formula  case  method  remark  length of the Si-H bond, charge 0 [Å]  harmonic Si-H stretch wavenumber, charge state 0 [1/cm]  anharmonic silicon-hydrogen stretching wavenumber, charge 0 [1/cm]  harmonic ν̃(Si–D) for defect charge 0 [1/cm]  anharmonic fundamental Si–²H stretch wavenumber, charge state 0 [1/cm]
a Si vacancy with added 3 H near the interface of pseudomorphic Si0.75Ge0.25 on Si(001)  3.4 Å into the Si0.75Ge0.25 from interface 1  r²SCAN  one site in one model; this method missed its lab check  1.476  2246  2167  1616  1575